We ran hybrid DFT (HSE06) on an N atom (bonded to 4 Ga at 1.94 to 1.96 Å; 6.2 Å into the GaN from the interface at the N face (000-1) of GaN) in a stack of pseudomorphic Al0.25Ga0.75N on GaN(0001) (remark: one small model of the interface; the alloy is an ordered stand-in) and found that its ground-state intrinsic atomic orbital charge q<sub>IAO</sub> of N is -0.85 e. When an N atom (bonded to 3 Si at 1.68 to 1.87 Å; 0.0 Å from the defect's centre; 0.7 Å into the Si from the interface) at an N dangling bond (backed by two Si) (charge +1; 0.7 Å into the Si from the interface) in a stack of Si<sub>3</sub>N<sub>4</sub>/Si(001) stack is calculated with hybrid DFT (HSE06) (remark: one small model of the interface), the ground-state intrinsic atomic orbital charge q<sub>IAO</sub> of N is -1.02 e. When an N atom (bonded to 3 Si at 1.72 to 1.93 Å; 1.9 Å from the defect's centre; 1.3 Å into the amorphous Si3N4 from the interface) at a Si dangling bond (backed by three N) (charge -1; 2.3 Å into the amorphous Si3N4 from the interface) in a stack of SiO2 on Si3N4 (model 2) is calculated with hybrid DFT (HSE06) (remark: one small model of the interface), the ground-state intrinsic atomic orbital charge q<sub>IAO</sub> of N is -1.08 e. When an N atom (bonded to 1 H at 1.02 Å, 2 Si at 1.82 Å and 1 Ga at 2.01 Å; bonded to the added H; 1.2 Å into the amorphous Si3N4 from the interface at the metal face (0001) of Al0.25Ga0.75N) at interstitial H (charge +1; 1.5 Å into the amorphous Si3N4 from the interface at the metal face (0001) of Al0.25Ga0.75N) in a stack of Si3N4 on the polar faces of Al0.25Ga0.75N is calculated with hybrid DFT (HSE06) (remark: one small model of the interface), the ground-state intrinsic atomic orbital charge q<sub>IAO</sub> of N is -0.90 e. We ran hybrid DFT (HSE06) on an N atom (bonded to 1 Si at 1.73 Å and 3 Hf at 2.23 to 2.42 Å; 0.3 Å into the amorphous HfO2 from the SiO2/HfO2 interface nearest the channel's upper face) in a stack of HfO<sub>2</sub>/nitrided SiO<sub>2</sub>/Si(001) (remark: one small model of the interface) and found that its ground-state intrinsic atomic orbital charge q<sub>IAO</sub> of N is -1.08 e. When an N atom (bonded to 3 Si at 1.71 to 1.75 Å; 2.2 Å from the defect's centre; 0.3 Å into the amorphous Si4O5N2 from the interface) at interstitial H (charge -1; 1.9 Å into the Si from the interface) in a stack of Si4O5N2 on Si(001) is calculated with hybrid DFT (HSE06) (remark: one small model of the interface), the ground-state intrinsic atomic orbital charge q<sub>IAO</sub> of N is -1.10 e. We ran hybrid DFT (HSE06) on an N atom (bonded to 2 Si at 1.69 to 1.79 Å and 2 Al at 1.88 to 1.94 Å; 0.4 Å into the amorphous Si3N4 from the interface) in a stack of Al<sub>2</sub>O<sub>3</sub> on Si<sub>3</sub>N<sub>4</sub> (both amorphous) (remark: one small model of the interface) and found that its ground-state intrinsic atomic orbital charge q<sub>IAO</sub> of N is -1.12 e. When an added N atom (bonded to 1 O at 1.32 Å, 1 Zn at 1.92 Å and 1 In at 2.13 Å; 1.1 Å into the amorphous In3GaZn2O8 from the interface) at N on O's site with added H (charge +3; spin moment 1 μB; 1.8 Å into the amorphous In3GaZn2O8 from the interface) in a stack of amorphous HfO2 on amorphous In3GaZn2O8 is calculated with hybrid DFT (HSE06) (remark: one small model of the interface; includes a wider rearrangement of the stack; atoms move off their sites; a lower structure may be missing), the ground-state intrinsic atomic orbital charge q<sub>IAO</sub> of N is -0.47 e. We ran hybrid DFT (HSE06) on an N atom (bonded to 1 H at 1.01 Å and 3 Ga at 1.95 to 1.96 Å; bonded to the added H; 3.5 Å into the GaN from the interface at the N face (000-1) of GaN) at interstitial H (charge +1; 2.5 Å into the GaN from the interface at the N face (000-1) of GaN) in a stack of SiO2 on the polar faces of GaN (remark: one small model of the interface) and found that its ground-state intrinsic atomic orbital charge q<sub>IAO</sub> of N is -0.80 e.